{"compound": "Ti-doped Σ5 (310)[001] symmetric tilt grain boundary of bcc W", "system": "substituting for W 1.2 Å from the boundary plane, one solute atom per 0.79 nm²", "method": "r2SCAN meta-GGA", "remark": "this method missed its lab check", "segregation energy relative to a substitutional site in bulk W (negative = favorable segregation) [eV]": 0.09}